Computed values

When delta-molybdenum mononitride (P6₃mc) is calculated with DFT (r2SCAN), the electronic DOS in a window of about ±0.4 eV centered on the Fermi energy is 0.363 states/eV per atom.

We ran hybrid DFT (HSE06) on the (010) surface plane of orthorhombic Ni₂Ta₂GeSi (Pmc2₁) (14.1 Å slab) and found that its electronic DOS in a window of about ±0.2 eV centered on the Fermi energy is 0.491 states/eV per atom.

When the (100) surface plane of tetragonal GaPtNb₆ (I4/mmm) (11.9 Å slab) is calculated with DFT (r2SCAN), the nearest-neighbor distance averaged over all atoms is 2.744 Å, the geometric slab thickness excluding atomic radii is 10.28 Å and the minimum interatomic distance is 2.695 Å.

We ran DFT (PBEsol) on cubic hafnium(IV) sulfide (HfS₂) (Fd-3m) and found that its volume per atom is 22.1 Å^3/atom.

When rhombohedral PtCo₃Sc₂ (R-3m) is calculated with hybrid DFT (HSE06), the electronic DOS in a window of about ±0.4 eV centered on the Fermi energy is 0.380 states/eV per atom, the spin polarization near E_F is -35.71 % and the largest local magnetic moment (spin contribution) is 1.887 μB.

We ran PET-MAD-S 1.6 (machine-learned potential) on the (110) surface of Rb2CaBr4 (C2/m) (8.2 Å film) and found that its surface formation energy is 0.22 J m-2.

When a Mn_{V} center in trigonal NbTa₄VC₆ (P3m1) (1 out of 4) is calculated with hybrid DFT (HSE06), the electronic DOS in a window of about ±0.4 eV centered on the Fermi energy is 0.272 states/eV per atom, the spin polarization near E_F is 2.27 %, the total magnetic moment per cell is 6.512 μB and the largest local magnetic moment (spin contribution) is 3.546 μB.

We ran r2SCAN+rVV10 on rhombohedral CoI₃ (R-3) and found that its m_e* is 2.06 m_0.

We ran DFT (r2SCAN) on the (010) surface plane of orthorhombic TlK₂Br₃ (Immm) (6.5 Å slab) and found that its computed bandgap is 4.57 eV.

When Sb substituting for Si (site 2 of 2) in MgBeSi2As4 (I-4) (1 in 16) is calculated with r2SCAN+SOC (remark: doubtful: it includes the strain energy of another functional's geometry), the substitution energy is 1.38 eV.

We ran HISS on Zr2Sn2S7Se (P3m1) and found that its computed widest gap in the density of states around E_F is 1.681 eV and its computed ε(lowest unoccupied) − ε(highest occupied) is 1.681 eV.

We ran DFT (r2SCAN) on the (110) surface plane of monoclinic SbAs₂Se₆ (C2/c) (15.8 Å slab) (remark: doubtful: it includes the strain energy of another functional's geometry) and found that its surface formation energy is 0.07 J m-2.

We ran PBEsol+DMFT on orthorhombic ReMoSe₄ (Pmmn) and found that its computed bandgap is 0.00 eV.

When an In_{Ge} center in chalcopyrite magnesium germanium diarsenide (1 out of 8) is calculated with PET-MAD-S 1.6+D3(BJ) (machine-learned potential), the substitution energy is -0.17 eV.

We ran HSE03 on the (100) surface plane of tetragonal Zn₃AuCa (I4mm) (6.1 Å slab) (remark: doubtful) and found that its electron work function is 3.45 eV.

We ran DFT (r2SCAN) on a V_{Ca}⁰ center (site 5 of 5) in monoclinic MnCa₅P₄ (Cm) (simulation box of 30 atoms) (remark: not the ground state) and found that its average nearest-neighbor outward relaxation at the defect site is 0.139 Å and its largest host-atom relaxation distance is 0.494 Å.

When monoclinic ordered In₀.₂₅Al₀.₇₅P (Cm) is calculated with hybrid DFT (HSE06), the heat of formation is -0.61 eV atom⁻¹.

When rhombohedral PbLa₂I₂ (R-3m) is calculated with HSE06+D3, the computed minimum vertical band gap is 0.825 eV.

We ran AM05 on the (11-20) surface plane of rhombohedral Ga₃InPAs₃ (R3m) (6.1 Å slab) (remark: doubtful: it includes the strain energy of another functional's geometry) and found that its surface formation energy is 0.61 J m-2.

We ran hybrid DFT (HSE06) on a neutral Cl vacancy in a sheet of TeAsCl (36-atom cell) (remark: doubtful) and found that its EA is 5.33 eV.

When the (010) surface plane of orthorhombic In₂ScN₃ (Immm) (11.6 Å slab) is calculated with HSEsol, the computed minimum vertical band gap is 1.594 eV.

When a Cr_{Ti} center in NiAs-type titanium(II) selenide (1 out of 18) is calculated with DFT (r2SCAN) (remark: doubtful: the cells may be in different spin or electronic states, so their differences needn't come from the stated change), the lattice parameter a is 3.559 Å, the lattice parameter c is 6.579 Å, the average of the 6 shortest interatomic distances from the doping site is 2.653 Å and the volumetric strain based on volume per atom is 5.162 %.

When a Zn_{Ag} center in monoclinic CdAg₂SiSe₂Te₂ (C2) (25% Zn doping) is calculated with DFT (r2SCAN), the lattice parameter a is 13.31 Å, the b is 6.202 Å, the lattice parameter c is 6.171 Å, the average of the 4 shortest interatomic distances from the doping site is 2.589 Å and the volumetric strain based on volume per atom is 0.070 %.

We ran hybrid DFT (HSE06) on a Fe_{Cu} center in Zn-kapellasite (H₆Cu₃ZnO₆Cl₂) (1 out of 6) (remark: doubtful) and found that its computed widest gap in the density of states around E_F is 1.534 eV.